GGA-PBE gives Zr₂O₃S in Pmm2 (+1% biaxial strain in the (001) plane) (remark: doubtful) a reciprocal of the direction-averaged inverse hole effective mass of 1.314 m0. GGA-PBEsol gives Al₂GaSc₃N₆ in Cm (remark: doubtful) a reciprocal of the direction-averaged inverse hole effective mass of 1.462 m0. rev-vdW-DF2 gives SnSrO₃ in Imma (remark: doubtful) a reciprocal of the direction-averaged inverse hole effective mass of 1.983 m0. DFT-LDA predicts that ZnCdMgO₃ in P3m1 (-1% biaxial strain in the (11-20) plane) (remark: doubtful) has a reciprocal of the direction-averaged inverse hole effective mass of 1.128 m0. GGA-PBE predicts that GaAlAsP in Pmm2 (-1.2% biaxial strain in the (010) plane) has a reciprocal of the direction-averaged inverse hole effective mass of 0.216 m0, an energy difference ΔE with respect to the unstrained lattice of 3.238 meV atom⁻¹ and a direction-averaged in-plane stress σip (positive for tension) of -1.936 GPa. DFT-LDA predicts that HfSiO₄ in P-3m1 has a reciprocal of the direction-averaged inverse hole effective mass of 1.337 m0. optB88-vdW gives PbHgS2 in P3m1 a reciprocal of the direction-averaged inverse hole effective mass of 0.678 m0. GGA-PBE predicts that TiSi₂O₆ in C222 has a reciprocal of the direction-averaged inverse hole effective mass of 2.060 m0. WC gives PbSnCa₂O₆ in Fm-3m (remark: doubtful: the gap is so narrow that the bands may be inverted) a reciprocal of the direction-averaged inverse hole effective mass of 1.051 m0. GGA-PBEsol gives Na2LiAlH6 in Fm-3m (+2% uniaxial strain along [110]) (remark: doubtful) a reciprocal of the direction-averaged inverse hole effective mass of 0.600 m0. vdW-DF-cx predicts that SnZr₃Ba₄O₁₂ in P4/mmm (+2% biaxial strain in the (001) plane) has a reciprocal of the direction-averaged inverse hole effective mass of 1.187 m0. r2SCAN meta-GGA gives Pb2SnTiO6 in Pmm2 a reciprocal of the direction-averaged inverse hole effective mass of 0.605 m0. DFT-LDA predicts that TaPb₃PO₈ in R3m (remark: doubtful) has a reciprocal of the direction-averaged inverse hole effective mass of 2.701 m0. GFN1-xTB (tight binding) gives MoWS₄ in Pm (-1% biaxial strain in the (001) plane) a reciprocal of the direction-averaged inverse hole effective mass of 0.781 m0, an energy difference ΔE with respect to the unstrained lattice of 2.331 meV atom⁻¹ and a direction-averaged in-plane stress σip (positive for tension) of -2.217 GPa. revPBE gives Si5Ge3 in P-43m a reciprocal of the direction-averaged inverse hole effective mass of 0.167 m0. GGA-PBE predicts that Mg3ZnO4 in Pm-3m (remark: doubtful) has a reciprocal of the direction-averaged inverse hole effective mass of 0.816 m0.